PBEsol run on triclinic ordered In0.1Al0.9Sb (P1, triclinic) finished: computed largest energy gap near the Fermi level = 1.043 eV, computed energy gap between occupied and unoccupied states = 1.043 eV
HSE06 run on trigonal TlPtAsO6 (P312, trigonal) finished: ΔHf = -0.89 eV per atom
SevenNet-0+D3(BJ) (machine-learned potential) run on rhombohedral CaMgSc4O8 (R3m, rhombohedral), Ba replacing Ca, 1 in 4 finished: ΔE_sub = 3.01 eV
WC run on trigonal Ta3V8Au (P3m1, trigonal), neutral Ta vacancy (next to 1 Au, 3 Ta and 12 V), 36-atom cell, from the pure elements (remark: doubtful: it includes the strain energy of another functional's geometry) finished: E_form = 5.39 eV
vdW-DF3-opt2 run on monoclinic Zr2NiCu(100) surface (P2_1/m, monoclinic), 9.9 Å film (remark: doubtful: it includes the strain energy of another functional's geometry) finished: surface formation energy = 2.15 J/m²
LDA run on cubic BeCu (Pm-3m, cubic) finished: electronic density of states near the Fermi level (within about 0.4 eV) = 0.253 states/eV per atom
r2SCAN run on monoclinic BeZnTe2(010) surface (Cm, monoclinic), 8.2 Å film finished: computed direct band gap = 2.730 eV
PBEsol run on hexagonal Ba3MnN3(0001) surface (P6_3/m, hexagonal), 5.4 Å film finished: magnetic moment = 0.14 μB/atom